- step in which adsorbed NH3 and adsorbed O react to give adsorbed NH2 and adsorbed OH on Ni(111): harmonic transition-state theory on rev-vdW-DF2 (remark: this method missed its lab check on barriers; a lower minimum lies just before the saddle) log10 of the forward rate constant in s⁻¹ (200 °C, per site at unit coverages) 2.9, log10 of the forward rate constant in s⁻¹ (300 °C, per site at unit coverages) 4.7, log10 of the forward rate constant in s⁻¹ (400 °C, per site at unit coverages) 5.9
- the reaction Ir(C2H4)2* → Ir(C2H4)* + C2H4* on Si-terminated IrSi(011) (axes b < a < c): harmonic transition-state theory on RPBE//rev-vdW-DF2 (remark: only an estimate, as no saddle converged) log10 of the forward rate constant in s⁻¹ (200 °C) 5.2, log10 of the forward rate constant in s⁻¹ (300 °C) 7.0, log10 of the forward rate constant in s⁻¹ (400 °C) 8.2, log10 of the backward rate constant in s⁻¹ (300 °C, per site at unit coverages) 10.0
- reaction Ir(EtCp)(cod)* → Ir(cyclo[CCH2CH2CHCHCH2CH2CH])(EtCp)* + H* on Ir(111) precovered with 0.6 (EtCp) per nm², 1.61 nm² cell, cod: 1,5-cyclooctadiene: harmonic transition-state theory on r²SCAN+rVV10//rev-vdW-DF2 (remark: the same calculation in rev-vdW-DF2 missed its lab check on clean surfaces' barriers; may be too fast, as any rise to the separated fragments isn't counted) log10 of the forward rate constant in s⁻¹ (200 °C) 9.0, log10 of the forward rate constant in s⁻¹ (300 °C) 9.7, log10 of the forward rate constant in s⁻¹ (400 °C) 10.1
- the reaction MoOBr4* → MoBr4* + O* on Mo(321): harmonic transition-state theory on optB88-vdW//rev-vdW-DF2 (remark: the same calculation in rev-vdW-DF2 missed its lab check on barriers; only an estimate, as no saddle converged; further bonds break past the saddle) log10 of the forward rate constant in s⁻¹ (200 °C) 10.1, log10 of the forward rate constant in s⁻¹ (300 °C) 10.5, log10 of the forward rate constant in s⁻¹ (400 °C) 10.8, log10 of the backward rate constant in s⁻¹ (300 °C, per site at unit coverages) -3.7, log10 of the reaction probability per collision from the gas (300 °C) 0.0
- dissociation of adsorbed WOF3 into WOF2* and F* on Si-terminated t-WSi2(112) (tetragonal): harmonic transition-state theory on optB88-vdW//rev-vdW-DF2 (remark: the same calculation in rev-vdW-DF2 missed its lab check on barriers; no saddle, as the path falls straight to the products) log10 of the forward rate constant in s⁻¹ (200 °C) 13.0, log10 of the forward rate constant in s⁻¹ (300 °C) 13.1, log10 of the forward rate constant in s⁻¹ (400 °C) 13.1, log10 of the backward rate constant in s⁻¹ (300 °C, per site at unit coverages) 9.3
- dissociation of adsorbed CH3CH2CH2 into CH3CHCH2* and H* on Al-terminated Al3Ta(110): harmonic transition-state theory on rev-vdW-DF2 (remark: this method missed its lab check on barriers) log10 of the forward rate constant in s⁻¹ (200 °C) 2.9, log10 of the forward rate constant in s⁻¹ (300 °C) 4.7, log10 of the forward rate constant in s⁻¹ (400 °C) 6.0, log10 of the backward rate constant in s⁻¹ (300 °C, per site at unit coverages) 10.9
- elementary step CH3OH* → CH3O* + H* on the Ni-terminated (100) surface of δ-Ni2Si (axes b < a < c): harmonic transition-state theory on optB88-vdW//rev-vdW-DF2 (remark: the same calculation in rev-vdW-DF2 missed its lab check on barriers) log10 of the forward rate constant in s⁻¹ (200 °C) 4.7, log10 of the forward rate constant in s⁻¹ (300 °C) 6.0, log10 of the forward rate constant in s⁻¹ (400 °C) 7.0, log10 of the backward rate constant in s⁻¹ (300 °C, per site at unit coverages) 3.2, log10 of the reaction probability per collision from the gas (300 °C) -3.0
- reaction Hf(N(CH3)2)2* → Hf(CH3NCH2)(N(CH3)2)* + H* on Hf/N-terminated HfN(100): harmonic transition-state theory on r²SCAN+rVV10//rev-vdW-DF2 (remark: the same calculation in rev-vdW-DF2 missed its lab check on barriers; the program warned about an electronic state; the barrier may be too low, as DFT didn't follow the whole path) log10 of the forward rate constant in s⁻¹ (200 °C) 8.0, log10 of the forward rate constant in s⁻¹ (300 °C) 8.9, log10 of the forward rate constant in s⁻¹ (400 °C) 9.5, log10 of the backward rate constant in s⁻¹ (300 °C, per site at unit coverages) 5.5